DFT results

[r²SCAN] TlPt₃O₄ (thallium platinum oxide) (Fm3̄m, #225): average electron effective mass = 1.10 m_0
[r2SCAN+rVV10] RbNaTl2I4 (P2/m): average electron effective mass = 0.46 m_0
[r²SCAN] LuHS (P6̄m2, #187): average electron effective mass = 0.30 m_0
[r2SCAN+U+rVV10] CrRe₂O₈ (chromium rhenium oxide) (C2/m, #12): average electron effective mass = 1.00 m_0
[r2SCAN+rVV10] Rb2RhSe2 (Immm): average electron effective mass = 2.40 m_0
[r²SCAN] AgCu₂TaS₄ (silver copper tantalum sulfide) (I4̄2m, #121): average electron effective mass = 0.56 m_0
[r2SCAN+rVV10] C₁₂H₂₆Br₂N₂O₂ (P1̄, #2): average electron effective mass = 1.40 m_0
[r2SCAN+rVV10] Cs₂Er₂PaS₆ (cesium erbium protactinium sulfide) (C2/m, #12): average electron effective mass = 1.20 m_0
[r²SCAN] Lu₂Ba₃O₅F₂ (I4/mmm, #139): average electron effective mass = 0.56 m_0
[r2SCAN+U+rVV10] MgNi₂Cl₆ (magnesium nickel chloride) (C2/m, #12): average electron effective mass = 6.80 m_0
[r2SCAN+U+rVV10] CsSnVBr₆ (cesium tin vanadium bromide) (P312, #149): average electron effective mass = 40.00 m_0
[r²SCAN] RbVO₃ (rubidium vanadium oxide) (Pbcm, #57): average electron effective mass = 6.30 m_0